Simulation summary

r2SCAN run on intermetallic Ru5PtAl6 (Immm), 99Ru Mössbauer spectrum finished: site-averaged isomer shift δIS (rel. to Ru metal) = -0.43 mm/s
r²SCAN+rVV10 run on CaCuSbTe3 (P21/m) finished: conduction-band density-of-states effective mass = 0.58 m0, effective DOS Nc (T = 300 K) = 1.1e+19 cm⁻³, E_CB2 − E_CB1 = 0.06 eV, valence-band hole effective mass = 0.79 m0, density-of-states mass md* for holes = 3.7 m0, effective density of states for holes at room temperature = 1.8e+20 cm⁻³